DFT results

Task: estimate the r2SCAN-D4//ωB97X-D3(BJ) result for the gas-phase dissociative ionization e⁻ + Ru(allyl)(CO) → Ru(allyl) + CO⁺ + 2 e⁻ (remark: not checked against measurements).
Answer: thermochemical reaction threshold ΔE(0 K) 16.38 eV

Task: estimate the ωB97M-V//ωB97X-D3(BJ) result for gaseous HfCpBr⁻ (anion of: bromo(cyclopentadienyl)hafnium).
Answer: GS spin multiplicity 2

Q: What does B2GP-PLYP-D3(BJ)//ωB97X-D3(BJ) give for the gas-phase dissociative ionization e⁻ + SeMe2 → SeMe + CH3⁺ + 2 e⁻ (remark: not checked against measurements)?
A: The thermochemical reaction threshold ΔE(0 K) is 12.32 eV.

Q: What does rev-vdW-DF2 on r2SCAN+rVV10 geometries give for one W atom on free-standing monolayer h-BN with a six-atom hole (one ring) whose 6 rim atoms each carry one H (remark: not checked against measurements; the top is a crossing of two electronic states; a trap on the path costs more to leave; assumes that the spin changes freely)?
A: The penetration barrier through the sheet from the landing site is 0.07 eV.